cubic Y2O3 [Ia-3], interstitial N by r²SCAN with HSE06 band edges (remark: a lower state may be missing; the guest may have taken a host atom's site; a further charge may be stable) → minimum stable charge q_min -3 e
2H-MoSe2, substitutional Cl impurity at the Se site (Cl_Se) by r²SCAN+rVV10 with HSE06 band edges (remark: a charge may not be stable; this method missed its lab check) → minimum stable charge q_min -1 e
tetragonal ZrO2, Si interstitial (Si_i) by HSE06 (remark: a further charge may be stable; a lower state may be missing; the guest may have taken a host atom's site; this method missed its lab check) → minimum stable charge q_min 0.00 e
corundum-type Ga2O3, Co interstitial (Co_i) by HSE06 (remark: a lower state may be missing; a further charge may be stable; this method missed its lab check) → minimum stable charge q_min 0.00 e